crystal; space group; system; method; remark; result
the reaction Co(tmeda)(C2H4)* → Co(tmeda)* + C2H4* on Co(0001); -; tmeda: tetramethylethylenediamine; rev-vdW-DF2; -; "Co-C bond length in the transition state (breaking bond) 2.49 Å; ν‡ (magnitude of the imaginary frequency, fixed slab) 53 cm-1; net Bader charge on the adsorbate in the activated complex 0.01 e; change in forward activation energy on including zero-point energy -0.01 eV"
periclase (MgO); -; Sb on the Mg site, q = -1, without phonon-carrier scattering; HSE06 (partly with r2SCAN force constants) + T-matrix and Boltzmann transport; "the same calculation in r2SCAN missed its lab check on dopants that give free carriers; the defect's scattering is probably a little low; may not be converged in the phonon mesh"; "300 K lattice thermal conductivity at a defect density of 1E17 cm-3 54.7 W/m-K; κ_lat(300 K) at a defect concentration of 1×10¹⁸ cm⁻³ 53.1 W/m-K; κ_L at 300 K with 1 × 10¹⁹ defects/cm³ 44.8 W/m-K; phonon thermal conductivity at 300 K and a defect density of 1 × 10²⁰ cm⁻³ 23.2 W/m-K; κ_lat(300 K) at a defect concentration of 1×10²¹ cm⁻³ 5.84 W/m-K"
Si2N2O; Cmc21, #36; Bi on the Si site, charge -2, spin 1/2, about C1 symmetry, nucleus: Si with 1 O at 1.63 Å and 3 N at 1.64 to 1.79 Å, 2.95 Å from the atom with the most spin; HSE06 hybrid DFT; this charge is never the stable one; "local spin population from Voronoi analysis 0.008 electrons; s contribution to the site's PAW-sphere spin magnetisation -0.001 electrons; p contribution to the site's PAW-sphere spin magnetisation -0.003 electrons"
baddeleyite (ZrO2); -; Ta on the Zr site, charge 0, spin 1/2, about C1 symmetry, nucleus: O with 1 Ta at 2.12 Å and 3 Zr at 2.16 to 2.27 Å, 2.12 Å from the atom with the most spin; HSE06 hybrid DFT; -; "smallest-magnitude principal value of the ¹⁷O hyperfine tensor 3.92 MHz; principal component of A(¹⁷O) with the second-largest magnitude -4.77 MHz; ¹⁷O principal hyperfine coupling constant (largest in magnitude) 5.18 MHz; core-polarization contribution to the ¹⁷O isotropic hyperfine coupling constant 0.94 MHz"
diamond cubic Si; Fd-3m; Au on Si's site next to interstitial O, net spin 0 μB at charge +1 and 1 μB at charge 0; HISS + one-dimensional multiphonon theory with HSE06 coupling; "from an extrapolated curve; such values missed their lab check badly, and real capture can be far faster"; direct multiphonon hole capture cross-section at 300 K, charge state 0 4.1e-16 cm²
bare Cu2O (111) substrate; -; "surface Cu atom (bonded to H and O, and to 2 Si of the adsorbate; 0.1 Å below the adsorbate-free surface's top heavy atom) beside reacted Si2H6 (split into SiH3 (on Cu and O) and SiH3 (on Cu)), surface concentration Γ = 0.81 nm⁻²"; r2SCAN ΔSCF on r2SCAN+rVV10 geometries; "its lab check passed, but had no case like this; another termination may be more stable; the surface is metastable, as it has a lower form; includes a rearrangement of the slab; other products may be lower; less sure for a transition metal in a compound"; "Cu 2p3/2 binding energy shift relative to the substrate peak 0.95 eV; initial-state contribution to the Cu 2p3/2 core-level shift relative to the substrate peak 0.53 eV; Cu 2p3/2 XPS shift due to final-state effects, measured from the substrate's own peak 0.42 eV"
diffusion of the Si self-interstitial along the (112)[1-10] symmetric tilt grain boundary in C11b WSi2; -; -; DFT (PBEsol); not checked against measurements; segregation energy referenced to the identical defect in bulk WSi2 (negative values favor segregation) -4.51 eV
amorphous mixed oxide of indium, gallium and zinc in the atomic proportions 1:3:2; -; "O atom (bonded to 1 In, 1 Ga and 1 Zn; 3.41 Å from the defect) at an O vacancy holding two H (charge +2; as one H on metal and a hydroxyl; the missing O was bonded to 2 Ga and 2 Zn; nearest metals Zn at 1.5 Å, Ga at 1.9 Å, Zn at 2.2 Å, Ga at 2.3 Å and Ga at 3.3 Å)"; LAK on r2SCAN geometries; "such values missed their lab check; a learned potential made the glass"; ¹⁷O C_Q 6.24 MHz